First-principles data

Compound  Symmetry  System  Theory  Remark  Step binding energy (most stable step site vs. most stable terrace site, positive if the step is favored) [eV]  Shift in step-edge energy per unit length for terrace-to-step transfer of molybdenum [meV/Å]  Dilute-limit Boltzmann estimate of log10(best step site occupancy/best terrace site occupancy) at 25 °C  Dilute-limit Boltzmann estimate of log10(best step site occupancy/best terrace site occupancy) at 200 °C  Dilute-limit Boltzmann estimate of log10(best step site occupancy/best terrace site occupancy) at 400 °C
copper (Cu)  Fm-3m, #225  molybdenum impurity atom on the (111) facet, unreconstructed vicinal (332) surface, close-packed B-type steps (triangular microfacet), terrace width 11.7 Å, one Mo atom per 7.6 Å of step length  GGA-PBEsol  not checked against measurements  0.40  -53  6.8  4.3  3.0